First-principles data

formula & system & functional & remark & result \\
\hline
amorphous SiO$_2$ with 4.1 OH groups per square nanometer & reaction O-H* + O-Fe(C5H5)* → (O)2Fe* + CpH (later ligand exchange; following O-H* + FeCp2 → O-Fe(C5H5)* + CpH; the grafted Fe is bonded to one O and one OH of the surface), 1.45 nm² cell & transition-state theory on HSE06-D3(BJ)//r²SCAN+rVV10 & r2SCAN+rVV10 missed its lab check on barriers; a spin crossing wasn't calculated; a structure isn't fully relaxed; its electronic state is in doubt; may be largely strain; one patch of a glass that a learned potential made; the path was followed in a higher electronic state & log₁₀ of the first-order rate constant for barrier crossing at 100 °C, in s⁻¹ -15.4; log₁₀ of the first-order rate constant for barrier crossing at 200 °C, in s⁻¹ -9.6; log₁₀ of the first-order rate constant for barrier crossing at 300 °C, in s⁻¹ -5.8; log₁₀ of the first-order rate constant for barrier crossing at 400 °C, in s⁻¹ -3.1 \\
otherwise clean Si(001)-2×1 & reaction CH2* → CH* + H* (decomposition of an adsorbed fragment; the group's H moves to a surface Si atom that is two bonds from its site) bridging the two atoms of one dimer (Si and Si), 2.36 nm² cell & transition-state theory on HSE06-D3(BJ)//r²SCAN+rVV10 & r2SCAN+rVV10 missed its lab check on barriers & log₁₀ of the first-order rate constant for barrier crossing at 400 °C, in s⁻¹ -3.6; log₁₀ of the first-order rate constant for barrier crossing at 600 °C, in s⁻¹ 0.2; log₁₀ of the first-order rate constant for barrier crossing at 800 °C, in s⁻¹ 2.7; log₁₀ of the first-order rate constant for barrier crossing at 1000 °C, in s⁻¹ 4.3 \\